decomposition of surface-bound CH3NC(CH3)NCH2 to surface-bound CH3CNCH3 and CH2N on aluminum-terminated Ni2Al3(10-11) / harmonic transition-state theory on rev-vdW-DF2 (remark: this method missed its lab check on barriers; a much lower path may exist) / decadic logarithm of the forward rate coefficient in s⁻¹ at 200 °C: -0.7 / decadic logarithm of the forward rate coefficient in s⁻¹ at 300 °C: 1.7 / decadic logarithm of the forward rate coefficient in s⁻¹ at 400 °C: 3.3 / log10(k_rev/s⁻¹) at 300 °C, per site at unit coverages: -1.2 / log10 of the reactive sticking coefficient at 300 °C: 0.0
the reaction SiHCl3* → SiHCl2* + Cl* on Si-terminated CoSi2(111) precovered with 3.4 acac per nm², 1.49 nm² cell, acac: acetylacetonate / harmonic transition-state theory on rev-vdW-DF2 (remark: this method missed its lab check on clean surfaces' barriers; the layer rearranges into a lower form than its reference; the layer has a lower arrangement that the search missed; the barrier may be too high, as the path starts above the reactants' lowest state; counts from the reactant's rearranged layer; the top may be too high, as its layer is in a higher form than the reactant's; the barrier may be too low, as DFT didn't follow the whole path) / decadic logarithm of the forward rate coefficient in s⁻¹ at 200 °C: -6.8 / decadic logarithm of the forward rate coefficient in s⁻¹ at 300 °C: -3.3 / decadic logarithm of the forward rate coefficient in s⁻¹ at 400 °C: -0.9
the reaction Al(CH3)ClF* → Al(CH3)Cl* + F* on Al-terminated D023-ZrAl3(110) / harmonic transition-state theory on RPBE//rev-vdW-DF2 / decadic logarithm of the forward rate coefficient in s⁻¹ at 200 °C: 8.7 / decadic logarithm of the forward rate coefficient in s⁻¹ at 300 °C: 9.5 / decadic logarithm of the forward rate coefficient in s⁻¹ at 400 °C: 10.0 / log10(k_rev/s⁻¹) at 300 °C, per site at unit coverages: 11.1 / log10 of the reactive sticking coefficient at 300 °C: 0.0
dissociation of adsorbed TaF into adsorbed Ta and F on the Si-terminated TaSi2(10-12) surface precovered with 3.9 Cl per nm², 1.53 nm² cell / harmonic transition-state theory on RPBE//rev-vdW-DF2 / decadic logarithm of the forward rate coefficient in s⁻¹ at 200 °C: -1.2 / decadic logarithm of the forward rate coefficient in s⁻¹ at 300 °C: 1.2 / decadic logarithm of the forward rate coefficient in s⁻¹ at 400 °C: 2.8
the reaction Rh(EtCp)(chd)* → Rh(cyclo[C(CHCH3)CHCHCHCH])(chd)* + H* on Rh(211) precovered with 11.2 H per nm², 1.78 nm² cell, chd: 1,3-cyclohexadiene / harmonic transition-state theory on r2SCAN+rVV10//rev-vdW-DF2 (remark: the same calculation in rev-vdW-DF2 missed its lab check on clean surfaces' barriers; the slab's lower magnetic state isn't used; may be too fast, as any rise to the separated fragments isn't counted) / decadic logarithm of the forward rate coefficient in s⁻¹ at 200 °C: 8.7 / decadic logarithm of the forward rate coefficient in s⁻¹ at 300 °C: 9.4 / decadic logarithm of the forward rate coefficient in s⁻¹ at 400 °C: 9.9 / log₁₀ of the reaction probability per gas-surface collision at 300 °C, without blocking by the layer: 0.0
reaction Pt(CH3)(cod)* → Pt(cod)* + CH3* on Pt(111), cod: 1,5-cyclooctadiene / harmonic transition-state theory on r2SCAN+rVV10//rev-vdW-DF2 (remark: the same calculation in rev-vdW-DF2 missed its lab check on barriers) / decadic logarithm of the forward rate coefficient in s⁻¹ at 200 °C: 8.4 / decadic logarithm of the forward rate coefficient in s⁻¹ at 300 °C: 9.3 / decadic logarithm of the forward rate coefficient in s⁻¹ at 400 °C: 9.9 / log10(k_rev/s⁻¹) at 300 °C, per site at unit coverages: 0.6
surface step AlH3* + CuCl* → AlH3Cl* + Cu* on the Al/Cu-terminated (101) surface of θ-CuAl2 / harmonic transition-state theory on RPBE//rev-vdW-DF2 / 200 °C forward rate constant per site at unit coverages, log10(k/s⁻¹): 9.6 / 300 °C forward rate constant per site at unit coverages, log10(k/s⁻¹): 10.1 / 400 °C forward rate constant per site at unit coverages, log10(k/s⁻¹): 10.5 / log10(k_rev/s⁻¹) at 300 °C, per site at unit coverages: 10.3
reaction Ir(C2H4)2(Cp)* + O* → Ir(cyclo[CCHCHCHCH])(C2H4)2* + OH* on Ir(111) precovered with 5.0 O per nm², 1.61 nm² cell / harmonic transition-state theory on optB88-vdW//rev-vdW-DF2 (remark: the same calculation in rev-vdW-DF2 missed its lab check on clean surfaces' barriers; a lower path, on which other bonds change too, may exist; may be too fast, as any rise to the separated fragments isn't counted) / 200 °C forward rate constant per site at unit coverages, log10(k/s⁻¹): 7.7 / 300 °C forward rate constant per site at unit coverages, log10(k/s⁻¹): 8.6 / 400 °C forward rate constant per site at unit coverages, log10(k/s⁻¹): 9.2
elementary step CH3CH2I* → C2H5* + I* on C6H6-covered Mo(110) with 1.7 preadsorbed C6H6 per nm², 1.75 nm² cell / harmonic transition-state theory on rev-vdW-DF2 (remark: this method missed its lab check on clean surfaces' barriers; further bonds break past the saddle) / decadic logarithm of the forward rate coefficient in s⁻¹ at 200 °C: 13.0 / decadic logarithm of the forward rate coefficient in s⁻¹ at 300 °C: 13.0 / decadic logarithm of the forward rate coefficient in s⁻¹ at 400 °C: 12.9 / log10(k_rev/s⁻¹) at 300 °C, per site at unit coverages: -4.3
reaction cyclo[C(CH2CH3)CH2CH2CHCH]* → EtCpH* + H* on Al/Ru-terminated RuAl(110), EtCpH: 1-ethylcyclopentadiene / harmonic transition-state theory on r2SCAN+rVV10//rev-vdW-DF2 (remark: the same calculation in rev-vdW-DF2 missed its lab check on barriers; the slab's lower magnetic state isn't used) / decadic logarithm of the forward rate coefficient in s⁻¹ at 200 °C: 11.7 / decadic logarithm of the forward rate coefficient in s⁻¹ at 300 °C: 11.9 / decadic logarithm of the forward rate coefficient in s⁻¹ at 400 °C: 12.1 / log10(k_rev/s⁻¹) at 300 °C, per site at unit coverages: 7.1
reaction Al(C2H5)2(Cp)* → Al(C2H5)2* + (Cp)* on Al/Sc-terminated Al3Sc(111) / harmonic transition-state theory on r2SCAN+rVV10//rev-vdW-DF2 (remark: the same calculation in rev-vdW-DF2 missed its lab check on barriers; an adsorbate's ring lies on the surface, and has nearly left its metal) / decadic logarithm of the forward rate coefficient in s⁻¹ at 200 °C: 10.3 / decadic logarithm of the forward rate coefficient in s⁻¹ at 300 °C: 10.9 / decadic logarithm of the forward rate coefficient in s⁻¹ at 400 °C: 11.3
reaction Ru(cymene)(tmm)* + O* → Ru(cymene)* + CH2C(CH2)CH2O* on Ru(0001) precovered with 5.0 O per nm², 1.59 nm² cell, cymene: p-cymene, tmm: trimethylenemethane / harmonic transition-state theory on rev-vdW-DF2 (remark: this method missed its lab check on clean surfaces' barriers; a lower minimum lies just before the saddle; DFT didn't follow the whole path; may be too fast, as any rise to the separated fragments isn't counted) / 200 °C forward rate constant per site at unit coverages, log10(k/s⁻¹): 11.9 / 300 °C forward rate constant per site at unit coverages, log10(k/s⁻¹): 12.1 / 400 °C forward rate constant per site at unit coverages, log10(k/s⁻¹): 12.3
adsorbed CH3CH(CH3)NC(CH2)NCH(CH3)CH3 → adsorbed CH3CH(CH3)NC(CH2)NC(CH3)CH3 + adsorbed H on η2-CuAl(001) with Al/Cu termination, lattice axes labelled so that b < c < a / harmonic transition-state theory on r2SCAN+rVV10//rev-vdW-DF2 (remark: the same calculation in rev-vdW-DF2 missed its lab check on barriers) / decadic logarithm of the forward rate coefficient in s⁻¹ at 200 °C: 0.2 / decadic logarithm of the forward rate coefficient in s⁻¹ at 300 °C: 2.5 / decadic logarithm of the forward rate coefficient in s⁻¹ at 400 °C: 4.2 / log10(k_rev/s⁻¹) at 300 °C, per site at unit coverages: 8.4
reaction Ni(iPr-amd)* + H* → Ni* + HiPr-amd* on Al-terminated NiAl(100), HiPr-amd: N,N'-diisopropylacetamidine, iPr-amd: N,N'-diisopropylacetamidinate / harmonic transition-state theory on RPBE//rev-vdW-DF2 / 200 °C forward rate constant per site at unit coverages, log10(k/s⁻¹): -0.1 / 300 °C forward rate constant per site at unit coverages, log10(k/s⁻¹): 2.2 / 400 °C forward rate constant per site at unit coverages, log10(k/s⁻¹): 3.9 / log10(k_rev/s⁻¹) at 300 °C, per site at unit coverages: 3.8
I transfer from adsorbed SiBrI2 to the Mo/Si-terminated tetragonal MoSi2(110) surface to give SiBrI* and I* / harmonic transition-state theory on r2SCAN+rVV10//rev-vdW-DF2 (remark: the same calculation in rev-vdW-DF2 missed its lab check on barriers; further bonds break past the saddle) / decadic logarithm of the forward rate coefficient in s⁻¹ at 200 °C: 10.8 / decadic logarithm of the forward rate coefficient in s⁻¹ at 300 °C: 11.1 / decadic logarithm of the forward rate coefficient in s⁻¹ at 400 °C: 11.3 / log10(k_rev/s⁻¹) at 300 °C, per site at unit coverages: 9.6
reaction Ti(N(CH3)2)2Cl2* → Ti(CH3NCH2)(N(CH3)2)Cl2* + H* on Si-terminated C54-TiSi2(111) precovered with 3.7 N(CH3)2 per nm², 1.36 nm² cell / harmonic transition-state theory on r2SCAN+rVV10//rev-vdW-DF2 (remark: the same calculation in rev-vdW-DF2 missed its lab check on clean surfaces' barriers; may be too fast, as any rise to the separated fragments isn't counted) / decadic logarithm of the forward rate coefficient in s⁻¹ at 200 °C: -3.7 / decadic logarithm of the forward rate coefficient in s⁻¹ at 300 °C: -0.9 / decadic logarithm of the forward rate coefficient in s⁻¹ at 400 °C: 1.0 / log₁₀ of the reaction probability per gas-surface collision at 300 °C, without blocking by the layer: -14.2
the reaction Si2H6* + Cl* → SiH3SiH2* + HCl* on Si/Ti-terminated Ti5Si3(0001) / harmonic transition-state theory on RPBE//rev-vdW-DF2 (remark: the program warned about an electronic state; a much lower path may exist) / 200 °C forward rate constant per site at unit coverages, log10(k/s⁻¹): -19.4 / 300 °C forward rate constant per site at unit coverages, log10(k/s⁻¹): -13.6 / 400 °C forward rate constant per site at unit coverages, log10(k/s⁻¹): -9.5 / log10(k_rev/s⁻¹) at 300 °C, per site at unit coverages: 5.2
the reaction IrCl(CO)3* → IrCl(CO)2* + CO* on Al/Ir-terminated IrAl(110) precovered with 15.6 Ir per nm², 1.02 nm² cell / harmonic transition-state theory on optB88-vdW//rev-vdW-DF2 (remark: the same calculation in rev-vdW-DF2 missed its lab check on clean surfaces' barriers; it may split as it lands; the barrier may be far too high, as the path may not begin at the reactant's lowest pose; may be too fast, as any rise to the separated fragments isn't counted) / decadic logarithm of the forward rate coefficient in s⁻¹ at 200 °C: 7.7 / decadic logarithm of the forward rate coefficient in s⁻¹ at 300 °C: 8.7 / decadic logarithm of the forward rate coefficient in s⁻¹ at 400 °C: 9.3